Computed values

r²SCAN gives BaSrHf₂O₆ (Pmm2) an electron effective mass of 0.50 m_e. r2SCAN+D3(BJ)-ATM predicts that Ca2H3PO6 (P-62m) has an electron effective mass of 0.58 m_e. GGA-PBE predicts that Ga2MoO6 (P42/mnm) has an electron effective mass of 0.62 m_e. LDA predicts that GaY₂N₃ (P3m1) has an electron effective mass of 0.28 m_e. LDA gives a sheet of CdTeMoO6 (+0.5% biaxial strain in its plane) an electron effective mass of 1.02 m_e. LDA gives Sc₄In₃AlN₈ (Pm) (remark: doubtful) an electron effective mass of 0.39 m_e. GFN1-xTB (tight binding) gives h-BN (P63/mmc) (-1.6% uniaxial strain along [11-20]) an electron effective mass of 0.71 m_e. PW91 predicts that BaCaTi₂O₆ (P4/mmm) (uniaxially strained by +1% along [001]) has an electron effective mass of 0.55 m_e. GGA-PBE predicts that Ga₅AlAs₆ (R3) has an electron effective mass of 0.03 m_e. LAK predicts that Ba₂ZrTiO₆ (Pmm2) (uniaxially strained by +0.75% along [001]) has an electron effective mass of 2.27 m_e. r²SCAN predicts that manganese dioxide (MnO₂) (P4₂nm) (uniaxially strained by -0.5% along [110]) has an electron effective mass of 1.23 m_e. GGA-PBE gives La2YScO6 (P3m1) an electron effective mass of 1.72 m_e. GLLB-SC gives a two-dimensional (2D) nanosheet of cadmium iodide (CdI₂) (strained -1% along both in-plane axes) an electron effective mass of 0.48 m_e. PBE+D3 predicts that Ga₄TeSe₂S (R3m) (-2.4% equibiaxial strain in (0001)) has an electron effective mass of 0.33 m_e. GGA-PBE gives LiC (Immm) (+2% biaxial strain in the (001) plane, other dimensions held) an electron effective mass of 0.62 m_e. PW91 gives GeSi5N8 (Pm) an electron effective mass of 0.47 m_e. GGA-PBE gives HfGeO4 (Pnc2) an electron effective mass of 0.51 m_e. rVV10 gives titanium orthosilicate (TiSiO₄) (P2/c) (remark: doubtful) an electron effective mass of 2.17 m_e. GGA-PBEsol predicts that lanthanum scandate (LaScO₃) (C2/m) ((100) biaxial strain, ε_∥ = -1.5%, ε_⊥ = 0) has an electron effective mass of 0.99 m_e. GGA-PBE gives Zn₂HfSnO₆ (R3) (+0.8% equibiaxial strain in (10-10)) an electron effective mass of 0.29 m_e. GGA-PBE predicts that SbScS₂Te (Imm2) has an electron effective mass of 0.66 m_e. mBJ gives MgGeO3 (R32) (+1.6% biaxial strain in the (11-20) plane, other dimensions held) an electron effective mass of 0.40 m_e. LDA gives Ga₂Al₂PAs₃ (P-4m2) ((001) biaxial strain, ε_∥ = +1%, ε_⊥ = 0) an electron effective mass of 0.08 m_e. LDA gives BaTiO2S (Pm) (-0.8% uniaxial strain along [010]) (remark: doubtful) an electron effective mass of 0.69 m_e. GGA-PBEsol gives HfZr₂TiO₈ (Cmm2) (remark: doubtful) an electron effective mass of 1.21 m_e. GGA-PBEsol gives MgSnSiO₅ (Amm2) (uniaxially strained by +2.4% along [001]) an electron effective mass of 0.35 m_e. GGA-PBE gives niobium pentoxide (Nb₂O₅) (Pmmn) an electron effective mass of 0.63 m_e. As measured, Nb2O5 (phase not stated) has an electron mass of 3 m_e (density-of-states). MS2 gives NaLaHfSnO6 (I-4) an electron effective mass of 0.63 m_e. GGA-PBEsol predicts that Ga₃Al₅As₈ (P3m1) (+2.4% equibiaxial strain in (11-20)) has an electron effective mass of 0.06 m_e. GGA-PBEsol gives AlInN₂ (P4/mmm) (remark: doubtful) an electron effective mass of 0.32 m_e. GGA-PBE gives Cd₃ZnS₂Se₂ (Pm) (uniaxially strained by -0.75% along [010]) an electron effective mass of 0.09 m_e. WC predicts that PbHgSSe (R3m) has an electron effective mass of 0.29 m_e.